First-principles data

At the SCAN level, ordered RbCuCl1.5Br1.5 in #8 shows a near-Fermi-level density of states (DOS, window half-width ≈ 0.2 eV) of 0.630 states/eV per atom. According to PBEsol, gamma-TiAl in #123 (-1.2% biaxial strain parallel to (100)) has a near-Fermi-level density of states (DOS, window half-width ≈ 0.2 eV) of 0.886 states/eV per atom, an average band velocity magnitude at EF of 3.768 10⁵ m/s, a strain energy of 3.872 meV/atom and an average of the two in-plane principal stresses (tension taken as positive) of -2.808 GPa.